Simulation summary

Formula  Space group  Method  Result
BaW6O18  P6mm, No. 183  r2SCAN+U  (ρλ)_max (worst transport axis) 51.5 ×10⁻¹⁶ Ω m²; degree of spin polarization of the current 18 %
LaCu2In5  Immm, No. 71  r²SCAN  reflectance at 450 nm 65 %; reflectance at 550 nm 68 %; reflectance at 633 nm 69 %; reflectance at 650 nm 68 %
Y2MnPt3Ge4  P-4m2, No. 115  r²SCAN  magnetic moment per atom 0.00 Bohr magnetons per atom
Sc10Si3As3  P-62m, No. 189  r²SCAN  imaginary part of the interband dielectric function at 3 eV 12; imaginary part of the interband dielectric function at 5 eV 9.1
Sc6RhSb2  P-62m, No. 189  r²SCAN  reflectance at 450 nm 39 %; reflectance at 550 nm 36 %; reflectance at 633 nm 41 %; reflectance at 650 nm 42 %
K4US5  I4, No. 79  r2SCAN shifted to the HSE06 gap + spin-orbit coupling  refractive index in the long-wavelength limit 2.12; high-frequency relative permittivity 4.49; refractive index n (λ = 589 nm) 2.42; long-wavelength birefringence 0.081; birefringence Δn at 589 nm 0.121; absorption threshold for vertical transitions at α = 1 μm⁻¹ 2.16 eV
C14H6Br2S4  P2_1/c, No. 14  r2SCAN+rVV10  conduction-band effective mass at 2° from the normal to the (001) plane 3.4 m0; conduction-band effective mass along b 3.6 m0; electron effective mass at 2° from the a axis 10 m0
Sc2Sb  P4/nmm, No. 129  r²SCAN  imaginary part of the interband dielectric function at 3 eV 12; imaginary part of the interband dielectric function at 5 eV 8.2
Ti5Al2C2N  R-3m, No. 166  r²SCAN  C11 349 GPa; C12 69.2 GPa; C13 88.2 GPa; C33 308 GPa; C44 135 GPa; C14 -0.8 GPa
Ba2AgIn  P4/mmm, No. 123  r²SCAN  formation enthalpy -0.37 eV/atom
C2H3KS3  P2_1/c, No. 14  r2SCAN + spin-orbit coupling  energy separation of the spin-split valence bands 0.00 meV; VB spin-splitting coefficient α 0.00 eV Å; spin-orbit-induced spin splitting in the conduction band 0.00 meV; spin-splitting coefficient α_CB 0.00 eV Å
BaCd2S3  Cmc21  r2SCAN+rVV10 shifted to the HSE06 gap  calculated absorption onset relative to the band gap 0.08 eV; absorption threshold for vertical transitions at α = 10 μm⁻¹ 3.71 eV; α at 589 nm (direct transitions only) 0.00 per μm; ideal solar cell efficiency η (thickness L = 0.5 μm, direct absorption) 7.2 %
VCo5  Cmmm, No. 65  r²SCAN  local magnetic moment on V -1.21 Bohr magnetons
BaAu6Si2  P4/mmm, No. 123  r²SCAN  color coordinate L* 81; a* (CIELAB colour) -2; b* (CIELAB color) -3; C* 3
YZrIr2Ga4  Amm2, No. 38  r²SCAN  occupation n_4d per Y atom 2.1; occupied Y 4d band center relative to the Fermi level -2.82 eV; occupation n_4d per Zr atom 2.9; occupied Zr 4d band center relative to the Fermi level -2.22 eV; occupation n_5d per Ir atom 8.0; occupied Ir 5d band center relative to the Fermi level -2.74 eV
NaCaCrCl6  P-31c, No. 163  r2SCAN+U+rVV10  effective mass of conduction electrons within the a–b plane 23 m0; electron effective mass m_e* along the c direction 8.4 m0
CsTl2LaF6  R3, No. 146  r²SCAN  effective mass of conduction electrons within the a–b plane 0.69 m0; electron effective mass m_e* along the c direction 0.59 m0
Y6Cu2Ag  Immm, No. 71  r²SCAN  width of the photon-energy range with hyperbolic dispersion 0.00 eV; absorptive part ε_2 of the interband dielectric function averaged from 800 to 2500 nm 39
C26H26Br2N4O2  P-1, No. 2  r2SCAN+rVV10  electron density-of-states effective mass 3.5 m0; 300 K effective density of conduction-band states N_C 1.7e+20 per cm³; ΔE to next CB 2.14 eV; hole effective mass m_p* 6.6 m0; DOS effective mass m*_DOS (holes) 5.6 m0; valence-band effective DOS at 300 K 3.3e+20 per cm³
Zr2VCo2  Immm  r²SCAN  C11 242 GPa; C12 138 GPa; C13 133 GPa; C22 256 GPa; C23 102 GPa; C33 245 GPa
Ca4MgPt  F-43m  r²SCAN  occupation n_5d per Pt atom 9.6; occupied Pt 5d band center relative to the Fermi level -3.10 eV
LiCoScF6  P-31c, No. 163  r2SCAN+U  local magnetic moment on Co 2.65 Bohr magnetons; local magnetic moment on F 0.03 Bohr magnetons
RhPt3Al2  Pmc2_1, No. 26  r²SCAN  ε′(633 nm) -2.9; imaginary relative permittivity (2nk) at 633 nm 25
K3Pr2ErTe6  C2/m, No. 12  r2SCAN+rVV10  a-axis electron effective mass 0.43 m0; conduction-band effective mass along b 0.43 m0; out-of-plane (⊥ ab) electron effective mass m* 0.73 m0